With r²SCAN, we obtain for Ni7GaGe2 in I4/mmm an absolute value of the nuclear quadrupole coupling constant of germanium of 0.512 MHz and a highest nuclear quadrupole resonance frequency of germanium of 0.085 MHz. Calculations on FeW3(PO4)6 in P1 with r²SCAN+U yield a spin splitting between the valence band edges of 1.71 eV and a conduction band edge splitting ΔE_c between spin channels of 0.56 eV. With r²SCAN, we obtain for Ag4Zn2Al3 in C2/m a worst-axis resistivity scaling figure of merit ρ_0 × λ of 14.9 ×10⁻¹⁶ Ω m². With r²SCAN+rVV10, we obtain for rocksalt BaSe in Fm-3m a shear modulus of elasticity of 23.6 GPa, a Young's modulus E of 59.4 GPa, a Poisson ratio of 0.26, a density ρ of 4.98 g/cm3, a B of 40.8 GPa and a universal anisotropy index (5G_V/G_R + K_V/K_R − 6) of 1.1. In experiments on BaSe (Fm-3m), the density is 5.02 g/cm³ (cubic, 298 K) and the bulk modulus is 39.6 GPa (298 K, isothermal).